DFT results

Q: What does r2SCAN+rVV10 on rev-vdW-DF2 geometries give for an ordered monolayer of the phosphonic acid C8H19O3P (R-PO(OH)2 → RPO3* + H2, R = octyl) on bare W(110) surface (surface density 3.54 molecules per nm², 1 in each cell) (remark: not checked against measurements)?
A: The SAM formation energy per molecule vs the unfunctionalized surface and gas-phase precursor (negative if exothermic) is -4.08 eV and the bare-surface work function Φ0 is 5.02 eV.

Q: What does ωB97M(2)//PBE0-D3(BJ) give for the gas-phase reaction Sn(OAc)2 → Sn(OAc) + OAc (remark: not checked against measurements)?
A: The bond dissociation enthalpy at 298 K is 413.5 kJ mol⁻¹.